First-principles data

Calculations on interstitial N at the coincidence interface of tetragonal MoSi2(110) with Ru(0001) (one solute atom per 1.24 nm², matched at 7:19 surface cells, rotated by 4.2°, Ru strained by 1.6% and 1.3%) with r²SCAN (remark: not checked against measurements; an idealized interface, with no sites tried inside the Ru; the conductor would break within itself first) yield an EFS^seg, bulk MoSi2 interstitial site to MoSi2 fracture surface (negative if bound) of -4.62 eV.
With r²SCAN, we obtain for the interfacial H interstitial in the coincidence cell of tetragonal MoSi2(110) on N-terminated WC-type TaN(0001) (one solute atom per 0.71 nm², matched at 4:9 surface cells, rotated by 0.1°, TaN strained by 2.8% and 2.5%) (remark: not checked against measurements; an idealized interface, with no sites tried inside the TaN; the host has moments that may be an artifact; the fracture surfaces are metastable) a surface segregation energy of an interstitial solute from bulk MoSi2 onto the TaN fracture surface (< 0 when bound) of -2.50 eV.
Calculations on N interstitial at the coincidence-site-lattice interface between tetragonal MoSi2(110) and Ti-terminated TiN(111) (one solute atom per 0.71 nm², matched at 4:9 surface cells, rotated by 0.1°, TiN strained by 0.9% and 0.6%) with r²SCAN (remark: not checked against measurements; an idealized interface, with no sites tried inside the TiN; the conductor would break within itself first) yield a surface segregation energy of an interstitial solute from bulk MoSi2 onto the TiN fracture surface (< 0 when bound) of -5.81 eV.
Calculations on interstitial B at the coincidence interface of tetragonal MoSi2(110) with β-Si3N4(0001) (one solute atom per 0.53 nm², matched at 3:1 surface cells, rotated by 29.9°, Si3N4 strained by 3.1% and 2.8%) with r²SCAN (remark: not checked against measurements; an idealized interface, with no sites tried inside the Si3N4; the fracture surfaces are metastable; may not be fully relaxed; includes a transfer of charge that parted faces wouldn't have) yield a surface segregation energy of an interstitial solute from bulk MoSi2 onto the Si3N4 fracture surface (< 0 when bound) of -2.48 eV.
With r²SCAN, we obtain for the t-MoSi2(110)/Si-terminated 3C-SiC(111) coincidence interface containing interstitial C (one solute atom per 0.71 nm², matched at 4:9 surface cells, rotated by 0.1°, SiC strained by -2% and -2.3%) (remark: not checked against measurements; an idealized interface, with no sites tried inside the SiC; includes a transfer of charge that parted faces wouldn't have) a surface segregation energy of an interstitial solute from bulk MoSi2 onto the SiC fracture surface (< 0 when bound) of -4.34 eV.
Calculations on interstitial B at the metastable form of the coincidence interface of tetragonal MoSi2(110) with O-terminated α-quartz SiO2(0001) (one solute atom per 1.59 nm², matched at 9:7 surface cells, rotated by 19°, SiO2 strained by 4.4% and 4%) with r²SCAN (remark: not checked against measurements; an idealized interface, with no sites tried inside the SiO2; the partner has distorted; the clean interface may be only metastable; the host has moments that may be an artifact; the conductor would break within itself first; the fracture surfaces are metastable; the bare oxygen-rich face may have a lower form) yield an EFS^seg, bulk MoSi2 interstitial site to MoSi2 fracture surface (negative if bound) of -2.78 eV.
With r²SCAN, we obtain for interstitial N at the coincidence interface of tetragonal MoSi2(110) with Ti(0001) (one solute atom per 0.71 nm², matched at 4:9 surface cells, rotated by 0.1°, Ti strained by 2.8% and 2.5%) (remark: not checked against measurements; an idealized interface, with no sites tried inside the Ti; the conductor would break within itself first) an EFS^seg, bulk MoSi2 interstitial site to MoSi2 fracture surface (negative if bound) of -4.68 eV.